Calculated properties

compound, space group, method, result
PuCsF5, No. 15, r²SCAN, Pu–F nearest-neighbor distance 2.10 Å; Cs–F nearest-neighbor distance 2.95 Å
ordered ZrAs0.5P0.5, No. 194, r²SCAN, average volume of zirconium atoms by Bader partitioning 14.0 Å^3; average volume of arsenic atoms by Bader partitioning 26.4 Å^3; average volume of phosphorus atoms by Bader partitioning 23.5 Å^3
SnRh4Mg2Ge, No. 123, r²SCAN, CIELAB lightness L* 75; CIELAB a* -4; color parameter b* 5; C* value in CIELAB color space 6
RhRu2Ta, No. 123, r²SCAN, bulk modulus 296 GPa
IrScSi3, No. 107, r²SCAN, mean net atomic charge of Sc from Bader analysis 1.64 e; mean net atomic charge of Ir from Bader analysis -3.01 e; mean net atomic charge of Si from Bader analysis 0.45 e
yttrium(III) iodide (YI3), No. 148, r²SCAN+rVV10, B/G 1.62; longitudinal sound velocity 2.18 km s⁻¹; speed of sound (transverse waves) 1.27 km s⁻¹; vm 1.41 km s⁻¹; ΘD 120 K; minimal lattice thermal conductivity (k_min) 0.22 W/(m K)
V3P4O14, No. 14, r²SCAN+U, mean atomic volume 11.8 Å3/atom
SnS2, R-3m, r²SCAN+rVV10, effective hole mass parallel to the ab plane 0.84 m0; mh* along c 1.4 m0
Y4Ni3Pt, Pm, r²SCAN, average volume of yttrium atoms by Bader partitioning 16.5 Å^3; average volume of nickel atoms by Bader partitioning 23.2 Å^3; average volume of platinum atoms by Bader partitioning 29.7 Å^3
InNb4Ta, No. 12, r²SCAN, "ħω_p 3.98 eV; root-mean-square Fermi velocity 3.50 ×10⁵ m/s; λ × ρ0 12.1 ×10⁻¹⁶ Ω m²; ħω_p,min 3.09 eV; largest principal plasma frequency 4.73 eV; ρλ along the most favorable axis 8.83 ×10⁻¹⁶ Ω m²"
NbZrFeCaO7, No. 9, r²SCAN+U, O 2p PDOS per atom integrated over occupied states 5.0; VBM-referenced center of mass of the occupied O 2p partial DOS -2.55 eV
Mo4VTa5, No. 123, r²SCAN, density of states at the Fermi level 0.75 per eV per atom
NiNb2Ge, No. 11, r²SCAN, average volume of niobium atoms by Bader partitioning 15.0 Å^3; average volume of nickel atoms by Bader partitioning 14.7 Å^3; average volume of germanium atoms by Bader partitioning 17.5 Å^3
AuCu2Sc, No. 59, r²SCAN, avg. Im ε_inter for λ from 800 to 2500 nm 27
GaPd12Sc3, No. 123, r²SCAN, reflectance (λ = 450 nm) 68 %; reflectance (λ = 550 nm) 59 %; reflectance (λ = 633 nm) 53 %; reflectance (λ = 650 nm) 52 %
Zn2CdRb2O4, No. 12, r²SCAN, electron effective mass along [010] 0.31 m0; electron effective mass me* along the a direction 0.36 m0; electron effective mass perpendicular to the ab plane 0.38 m0
NbCaO3, No. 161, r²SCAN, formation enthalpy -3.04 eV/atom
Zr2Sc4Ge3C3, No. 15, r²SCAN, mean net atomic charge of Sc from Bader analysis 1.65 e; mean net atomic charge of Zr from Bader analysis 1.77 e; mean net atomic charge of Ge from Bader analysis -1.18 e; mean net atomic charge of C from Bader analysis -2.19 e
EuCa3Br8, No. 166, r²SCAN+rVV10 shifted to the HSE06 gap, long-wavelength refractive index 1.73; electronic part of the relative permittivity (εel) 2.99; index of refraction at 589 nm 1.76; long-wavelength birefringence 0.051; refractive-index anisotropy at 589 nm 0.067; Abbe number Vd 24
nickel(II) nitrate (Ni(NO3)2), No. 148, r²SCAN+U shifted to the HSE06 gap, index of refraction at 589 nm for light polarized perpendicular to the c-axis 1.80; refractive index for 589 nm light polarised parallel to the c-axis 1.74
TiZr3As2P2, No. 156, r²SCAN, shear modulus μ 83.1 GPa; elastic modulus (E) 207 GPa; Poisson ratio (ν) 0.24; mass per unit volume 5.93 g cm⁻³; bulk modulus −V(∂P/∂V) 134 GPa; universal anisotropy factor AU 0.56
HfTa6Mo2, C2/m, r²SCAN, Vzz(Hf) 10.8 ×10²¹ V/m²; asymmetry parameter η of the Hf EFG tensor 0.58; size of the Hf NMR quadrupolar coupling CQ 878 MHz; highest Hf NQR frequency 182 MHz; Vzz(Mo) -3.40 ×10²¹ V/m²; asymmetry parameter η of the Mo EFG tensor 0.52
CrCdLi2Cl6, No. 1, r²SCAN+U shifted to the HSE06 gap, absorption threshold for vertical transitions at α = 1 μm⁻¹ 3.26 eV; calculated blueshift of the absorption onset from the bandgap 0.06 eV; absorption threshold for vertical transitions at α = 10 μm⁻¹ 4.77 eV; α at 589 nm (direct transitions only) 0.00 per μm; theoretical maximum power conversion efficiency of a 0.5 μm thick solar cell from direct absorption 1.0 %
ZnAuSc2, No. 225, r²SCAN, average volume of scandium atoms by Bader partitioning 11.5 Å^3; average volume of gold atoms by Bader partitioning 30.8 Å^3; average volume of zinc atoms by Bader partitioning 22.0 Å^3
Sn4Fe2La3, No. 12, r²SCAN, mean net atomic charge of La from Bader analysis 1.39 e; mean net atomic charge of Fe from Bader analysis -0.07 e; mean net atomic charge of Sn from Bader analysis -1.00 e
Ag6BaCl12, No. 148, r²SCAN+rVV10, Ag 4d PDOS per atom integrated over occupied states 9.6; occupied Ag 4d band centre relative to EF -3.07 eV; Ba 5p PDOS per atom integrated over occupied states 6.0; occupied Ba 5p band centre relative to EF -12.33 eV; Cl 3p PDOS per atom integrated over occupied states 5.5; occupied Cl 3p band centre relative to EF -2.90 eV
AuY2, No. 36, r²SCAN, net magnetic moment μ 0.00 μB per atom
Cu4GaGe, Cmcm, r²SCAN, size of the Ge NMR quadrupolar coupling CQ 25.1 MHz; highest Ge NQR frequency 4.09 MHz
Ir6Sc3Si5, No. 59, r²SCAN, mean net atomic charge of Sc from Bader analysis 1.65 e; mean net atomic charge of Ir from Bader analysis -1.59 e; mean net atomic charge of Si from Bader analysis 0.92 e
Cd4OS3, No. 31, r²SCAN + spin-orbit coupling, VB spin splitting 0.00 meV; spin-orbit-induced spin splitting in the conduction band 0.00 meV
CuMnIn2Se4, I-42m, r²SCAN+rVV10, net magnetic moment μ 0.56 μB per atom
MnSbSe2Cl, No. 12, r²SCAN+rVV10, density of states effective mass for electrons 0.48 m0; effective DOS Nc (T = 300 K) 8.3e+18 cm⁻³; ΔE to next CB (same spin) 0.18 eV; mh* 2.4 m0; valence band DOS mass 3.0 m0; effective density of states in the valence band at room temperature 1.3e+20 cm⁻³